First-principles data

DFT (r2SCAN) gives the recoil ejection of H from the surface of (111)-oriented copper with 1.5 × 10¹⁴ hydrogen atoms/cm² added to its bare surface (H knocked outward at 0° to the surface normal, no atom higher, 3 H-Cu bonds to the substrate, 0.66 nm² supercell at 0 K) a mean d_H-Cu to the surface prior to the kick of 1.73 Å, a Bader effective charge of the struck hydrogen atom before momentum transfer of -0.27 e and an average net atomic charge (Bader) per Cu atom bonded to it before the recoil is applied of 0.07 e.